r²SCAN predicts that Dy2O3 [Ia-3] has a field gradient Vzz (O) of 1.41 ×10²¹ V/m², a field gradient's asymmetry (O) of 0.57, a quadrupole coupling size (O) of 0.875 MHz and a highest NQR line (O) of 0.248 MHz.